Calculated properties

We ran PBEsol on S at the [001] Σ13 (510) symmetric tilt grain boundary in fcc Cu (1 solute atom per 0.98 nm²) (remark: only its sign in r2SCAN was checked against measurements) and found that its effect of solute on work of separation, per solute atom, Rice-Wang (positive = cohesion-enhancing, negative = embrittling), ground-state solute site on either fracture surface is -1.58 eV.
We ran PBEsol on sulfur at the coincidence-site-lattice interface between copper (111) and tantalum-terminated rock-salt TaN(111) (1 solute per 0.72 nm², 13:9 surface unit cell match, twist angle 13.9°, TaN strain -2.3% and -2.3%) (remark: the same calculation in r2SCAN missed its lab check; an idealized interface, with no sites tried inside the TaN; the partner has distorted; the conductor would break within itself first) and found that its Δ(2γ_int) per solute atom in the Rice-Wang model, solute on the Cu fracture surface (negative = embrittling) is -0.85 eV.
When NiSi (MnP prototype), (111) twin boundary, C interstitial (1 solute atom per 1.14 nm²) is calculated with PBEsol (remark: not checked against measurements; the cut leaves faces that lie above the crystal's plain ones), the effect of solute on work of separation, per solute atom, Rice-Wang (positive = cohesion-enhancing, negative = embrittling), ground-state solute site on either fracture surface is -0.41 eV.
When Co at the Σ9 symmetric tilt grain boundary with [1-10] tilt axis and (114) habit plane in fcc Rh (1 solute atom per 1.23 nm²) is calculated with r2SCAN (remark: only its sign was checked against measurements; the host has moments that may be an artifact; the fracture surfaces are metastable), the effect of solute on work of separation, per solute atom, Rice-Wang (positive = cohesion-enhancing, negative = embrittling), ground-state solute site on either fracture surface is -0.20 eV and the segregation-induced change in ideal work of fracture per unit area, solute at its most stable site on either fracture surface is -0.03 J/m^2.
We ran RPBE on sulfur solute at the Σ3[1-10](111) symmetrical tilt grain boundary in body-centered cubic molybdenum (1 solute atom per 0.69 nm²) (remark: only its sign in r2SCAN was checked against measurements) and found that its effect of solute on work of separation, per solute atom, Rice-Wang (positive = cohesion-enhancing, negative = embrittling), ground-state solute site on either fracture surface is -2.03 eV.
We ran RPBE on hydrogen at the coherent interface between Rh(111) and Ru(0001) (one solute atom per 0.75 nm², with Ru strained -0.6% and -0.6% to fit a 1:1 surface-cell match at 0° rotation) (remark: the same calculation in r2SCAN missed its lab check; an idealized interface, with no sites tried inside the Ru; the conductor would break within itself first) and found that its Δ(2γ_int) per solute atom in the Rice-Wang model, solute on the Rh fracture surface (negative = embrittling) is -0.72 eV.
When the hcp Ru Σ13 (31-40)[0001] symmetric tilt grain boundary containing C (1 solute atom per 0.83 nm²) is calculated with PBEsol (remark: only its sign in r2SCAN was checked against measurements), the effect of solute on work of separation, per solute atom, Rice-Wang (positive = cohesion-enhancing, negative = embrittling), ground-state solute site on either fracture surface is -0.31 eV.
We ran r2SCAN on Ru at the Mo(110)/α-Al2O3(0001) coincidence interface with Al-terminated α-Al2O3 (1 solute per 0.77 nm², 11:4 surface unit cell match, twist angle 7.1°, Al2O3 strain 2.4% and -3.9%) (remark: this method missed its lab check; an idealized interface, with no sites tried inside the Al2O3; the cell's two interfaces act on each other across the thin layer) and found that its Δ(2γ_int) per solute atom in the Rice-Wang model, solute on the Mo fracture surface (negative = embrittling) is -0.31 eV and its W_sep(segregated) − W_sep(clean), solute on the Mo free surface is -0.06 J/m^2.
When interfacial Re in the Mo(110)/SiO2(0001) coincidence interface (crystalline SiO2, α-quartz structure, O-terminated) (1 solute per 1.19 nm², 17:6 surface unit cell match, twist angle 4.7°, SiO2 strain -0.9% and -4.3%) is calculated with RPBE (remark: the same calculation in r2SCAN missed its lab check; an idealized interface, with no sites tried inside the SiO2; the partner has distorted; the conductor would break within itself first; the fracture surfaces are metastable; the bare oxygen-rich face may have a lower form), the Δ(2γ_int) per solute atom in the Rice-Wang model, solute on the Mo fracture surface (negative = embrittling) is 0.03 eV.
We ran PBEsol on Cu at the Ru(0001)/O-terminated α-quartz SiO2(0001) coincidence interface (1 solute per 0.82 nm², 13:4 surface unit cell match, twist angle 13.9°, SiO2 strain -0.9% and -0.9%) (remark: the same calculation in r2SCAN missed its lab check; an idealized interface, with no sites tried inside the SiO2; the fracture surfaces are metastable; the bare oxygen-rich face may have a lower form) and found that its Δ(2γ_int) per solute atom in the Rice-Wang model, solute on the Ru fracture surface (negative = embrittling) is 0.00 eV.
We ran r2SCAN on interstitial N at the coincidence interface of tetragonal MoSi2(110) with Ti-terminated TiN(111) (1 solute per 0.71 nm², 4:9 surface unit cell match, twist angle 0.1°, TiN strain 0.9% and 0.6%) (remark: this method missed its lab check; an idealized interface, with no sites tried inside the TiN; the conductor would break within itself first) and found that its change in ideal work of separation per segregant atom, Rice-Wang thermodynamic model, segregant on the TiN fracture surface (negative if embrittling) is -1.98 eV and its W_sep(segregated) − W_sep(clean) per unit area, solute on the TiN fracture surface is -0.45 J/m^2.
When Cl at the coincidence interface of Ru(0001) with Al-terminated α-Al2O3(0001) (1 solute per 0.76 nm², 3:1 surface unit cell match, twist angle 30°, Al2O3 strain -1.6% and -1.6%) is calculated with PBEsol (remark: the same calculation in r2SCAN missed its lab check; an idealized interface, with no sites tried inside the Al2O3; the cell's two interfaces act on each other across the thin layer; a lower structure may exist), the change in ideal work of separation per segregant atom, Rice-Wang thermodynamic model, segregant on the Al2O3 fracture surface (negative if embrittling) is -2.33 eV.
We ran r2SCAN on copper segregated at the Ru(0001)∥N-terminated WC-type TaN(0001) coincidence interface (1 solute per 1.01 nm², 16:13 surface unit cell match, twist angle 13.9°, TaN strain 2.2% and 2.2%) (remark: this method missed its lab check; an idealized interface, with no sites tried inside the TaN; the fracture surfaces are metastable) and found that its change in ideal work of separation per segregant atom, Rice-Wang thermodynamic model, segregant on the TaN fracture surface (negative if embrittling) is 0.46 eV and its W_sep(segregated) − W_sep(clean) per unit area, solute on the TaN fracture surface is 0.07 J/m^2.
When Cl at an Al site of the [001] Σ5 (310) symmetric tilt grain boundary in θ-CuAl2 (1 solute atom per 0.91 nm²) is calculated with RPBE (remark: not checked against measurements), the effect of solute on work of separation, per solute atom, Rice-Wang (positive = cohesion-enhancing, negative = embrittling), ground-state solute site on either fracture surface is -2.02 eV.
We ran r2SCAN on F at the coincidence-lattice interface between Ir(111) and Si-terminated 3C-SiC(111) (1 solute per 0.77 nm², 4:3 surface unit cell match, twist angle 30°, SiC strain 1.9% and 1.9%) (remark: this method missed its lab check; an idealized interface, with no sites tried inside the SiC; the conductor would break within itself first; includes a transfer of charge that parted faces wouldn't have) and found that its change in ideal work of separation per segregant atom, Rice-Wang thermodynamic model, segregant on the SiC fracture surface (negative if embrittling) is -4.85 eV and its W_sep(segregated) − W_sep(clean) per unit area, solute on the SiC fracture surface is -1.01 J/m^2.
When the Al_Si substitutional defect at the (112) symmetric [1-10]-tilt grain boundary in C11b WSi2 (1 solute atom per 0.82 nm²) is calculated with PBEsol (remark: not checked against measurements), the effect of solute on work of separation, per solute atom, Rice-Wang (positive = cohesion-enhancing, negative = embrittling), ground-state solute site on either fracture surface is 0.34 eV.
We ran PBEsol on interstitial C at the coincidence interface of tetragonal MoSi2(110) with β-Si3N4(0001) (1 solute per 0.53 nm², 3:1 surface unit cell match, twist angle 29.9°, Si3N4 strain 3.1% and 2.8%) (remark: the same calculation in r2SCAN missed its lab check; an idealized interface, with no sites tried inside the Si3N4; the fracture surfaces are metastable) and found that its change in ideal work of separation per segregant atom, Rice-Wang thermodynamic model, segregant on the MoSi2 fracture surface (negative if embrittling) is 0.80 eV.
When interstitial N at the coincidence interface of NiAl(110) with Ru(0001) (one solute atom per 0.93 nm², matched at 8:15 surface cells, rotated by 30°, Ru strained by -0.2% and -2.2%) is calculated with RPBE (remark: the same calculation in r2SCAN missed its lab check; an idealized interface, with no sites tried inside the Ru; the conductor would break within itself first), the change in ideal work of separation per segregant atom, Rice-Wang thermodynamic model, segregant on the NiAl fracture surface (negative if embrittling) is -0.58 eV.
We ran RPBE on boron at the coincidence interface joining Ru(0001) to β-Si3N4(0001) (1 solute per 1.58 nm², 25:3 surface unit cell match, twist angle 30°, Si3N4 strain 2.6% and 2.6%) (remark: the same calculation in r2SCAN missed its lab check; an idealized interface, with no sites tried inside the Si3N4) and found that its Δ(2γ_int) per solute atom in the Rice-Wang model, solute on the Ru fracture surface (negative = embrittling) is 0.69 eV.
When S substituting for Si at the coincidence interface of Pnma NiSi(010) with two sheets of graphene (one solute atom per 1.13 nm², matched at 4:21 surface cells, rotated by 12.6°, graphene strained by 2.4% and 1%) is calculated with RPBE+D4 (remark: the same calculation in r2SCAN missed its lab check; an idealized interface, with no sites tried inside the graphene), the change in ideal work of separation per segregant atom, Rice-Wang thermodynamic model, segregant on the NiSi fracture surface (negative if embrittling) is 0.05 eV.
We ran RPBE on interstitial O at the Σ7 (321)[-111] symmetric tilt grain boundary in CsCl-type RuAl (1 solute atom per 1.00 nm²) (remark: not checked against measurements) and found that its effect of solute on work of separation, per solute atom, Rice-Wang (positive = cohesion-enhancing, negative = embrittling), ground-state solute site on either fracture surface is -1.50 eV.
When S replacing Co at the coincidence heterointerface of CoAl(110) and the Si-terminated (111) face of 3C-SiC (1 solute per 0.90 nm², 8:11 surface unit cell match, twist angle 12.4°, SiC strain 3.1% and -3.3%) is calculated with r2SCAN (remark: this method missed its lab check; an idealized interface, with no sites tried inside the SiC; the host has moments that may be an artifact; the interface was relaxed in a higher electronic state), the change in ideal work of separation per segregant atom, Rice-Wang thermodynamic model, segregant on the CoAl fracture surface (negative if embrittling) is -1.37 eV and the W_sep(segregated) − W_sep(clean) per unit area, solute on the CoAl fracture surface is -0.24 J/m^2.
When Ir-substituting W at the [001] symmetric tilt Σ5 (310) grain boundary in CsCl-type IrAl (1 solute atom per 0.85 nm²) is calculated with r2SCAN (remark: not checked against measurements), the effect of solute on work of separation, per solute atom, Rice-Wang (positive = cohesion-enhancing, negative = embrittling), ground-state solute site on either fracture surface is 0.60 eV, the segregation-induced change in ideal work of fracture per unit area, solute at its most stable site on either fracture surface is 0.11 J/m^2 and the free surface segregation energy E_seg (bulk IrAl substitutional reference, solute in its lowest-energy site on either fracture surface, exothermic negative) is 0.06 eV.
When Re at the Mo(110)/β-Si3N4(0001) coincidence interface (1 solute per 1.05 nm², 15:2 surface unit cell match, twist angle 19.5°, Si3N4 strain 3.6% and 1.5%) is calculated with r2SCAN (remark: this method missed its lab check; an idealized interface, with no sites tried inside the Si3N4; the fracture surfaces are metastable; may not be fully relaxed; includes a transfer of charge that parted faces wouldn't have), the change in ideal work of separation per segregant atom, Rice-Wang thermodynamic model, segregant on the Si3N4 fracture surface (negative if embrittling) is 1.58 eV and the W_sep(segregated) − W_sep(clean) per unit area, solute on the Si3N4 fracture surface is 0.24 J/m^2.